First-principles data

Q: What does DD-r2SCANH with spin-orbit coupling give for wulfenite (MoO₄Pb) in I4₁/a, #88?
A: The offset of the lowest direct gap above the band gap computed with DD-r²SCANH is 0.14 eV.

Task: estimate the DD-r2SCANH with spin-orbit coupling result for rubidium silver tantalum sulfide (Rb₂AgTaS₄) in Fddd, #70.
Answer: offset of the lowest direct gap above the band gap computed with DD-r²SCANH 0.00 eV